Computed values

Within r²SCAN, hexagonal SnOsZr (space group P6̄2m) is found to have a ΔE_f of -0.45 eV atom⁻¹.

trigonal IrLa₂I (space group P3̄m1) was studied in PBEsol, where its line resistivity at 8 nm linewidth and 300 K (square cross-section) equals 74.3 μΩ cm.

tetragonal AlNaS₂ (space group I4̄m2) was studied in r²SCAN, where its theoretical density equals 2.33 g/cm³ and its cohesive energy per atom equals 3.99 eV atom⁻¹.

Within r²SCAN, monoclinic V6C5 (space group C2/m) is found to have a root-mean-square Fermi speed ⟨v_F²⟩^(1/2) of 2.54 10⁵ m/s.

tetragonal GaMnRaN₄ (space group I4̄) was studied in r²SCAN, where its magnetic moment per atom equals 0.00 μB/atom.

orthorhombic InLa₃S₆ (space group Pnn2) was studied in r²SCAN, where its minimum principal converse piezoelectric coefficient d with the field along the polar axis equals -3.2 pC/N, its max. thickness-shear k² equals 0.9 %, its max. clamped-film piezoelectric constant e31,f equals 0.22 C/m² and its max. harvester FoM e31,f²/ε equals 0.3 GPa.

tetragonal lanthanum diiodide (space group I4/mmm) was studied in r²SCAN, where its bulk resistivity at room temperature equals 65.9 μΩ cm. Measurements on it find a resistivity of 64 μΩ cm (polycrystal, 298 K, AC potential drop).

Within PBE, ThB2C (space group Pmma) is found to have a smallest unscreened plasma frequency for any polarisation direction of 3.31 eV, an intraband plasma frequency maximised over crystal directions of 4.09 eV, a root-mean-square Fermi speed ⟨v_F²⟩^(1/2) of 5.44 10⁵ m/s, a ρλ of 21.7 10⁻¹⁶ Ω m², a ρλ figure of merit along the optimum axis of 16.8 10⁻¹⁶ Ω m² and a (ρλ)_max (worst axis) of 26.9 10⁻¹⁶ Ω m².

Mg3(PO4)2 (space group R3) was studied in r²SCAN, where its theoretical density equals 2.55 g/cm³ and its cohesive energy per atom equals 5.43 eV atom⁻¹. In experiments on Mg3(PO4)2 (farringtonite, P21/c), the density is 2.76 g/cm³.

Within r2SCAN+rVV10, hexagonal HgNa₃ (space group P6₃/mmc) is found to have a theoretical density of 3.80 g/cm³, an energy above the convex hull of competing phases of 16 meV/atom, a cohesive energy per atom of 1.15 eV atom⁻¹ and a density of states at the Fermi level of 0.41 per eV per atom. In the lab, it shows a density of 3.56 g/cm³ (α, Na3As type, 307 K, X-ray density from lattice parameters).

Within r2SCAN, of the electrons alone, at long wavelengths, Na4HgP2 (space group R-3m) is found to have a birefringence of 0.636 and an index of refraction of 2.302.

monoclinic tellurium dioxide (space group P2₁/c) was studied in r2SCAN, of the electrons alone, at long wavelengths, where its birefringence equals 0.213 and its index of refraction equals 2.192. In the lab, TeO2 (P41212) shows a refractive index of 2.27 (at 633 nm). In the lab, TeO2 (tellurite, Pbca) shows a size of the birefringence of 0.35 (single crystal, at 671 nm).

monoclinic TlPdKP₂ (space group P2₁/m) was studied in r2SCAN+rVV10, where its ΔE_f equals -0.30 eV atom⁻¹.

tetragonal Co₄CsP₃ (space group P4mm) was studied in r²SCAN, where its theoretical density equals 5.85 g/cm³, its energy above the convex hull of competing phases equals 36 meV/atom, its cohesive energy per atom equals 4.21 eV atom⁻¹ and its density of states at the Fermi level equals 0.45 per eV per atom.

Within r2SCAN+rVV10, tetragonal GaCuI₄ (space group I4̄) is found to have a maximum piezoelectric coupling k² of a plate's thickness-extension mode of 0.1 %, a max. longitudinal piezoelectric d coefficient of 2.0 pC/N, a maximum longitudinal piezoelectric stress coefficient e of 0.05 C/m², a maximum longitudinal piezoelectric voltage coefficient of 36.0 mV m/N, a hydrostatic piezoelectric charge coefficient of 0.0 pC/N and a highest shear piezoelectric constant d of any crystal cut of 7.0 pC/N.

Within a model fitted to full electron-phonon transport (PBEsol, on bands fitted to HSE06's, with spin-orbit coupling), 2H-PbI2 (space group P-3m1) (carriers: electrons) is found to have an n-type PF_max (averaged over directions, model fitted to full electron-phonon matrix elements) of 3.6 μW/(cm K²).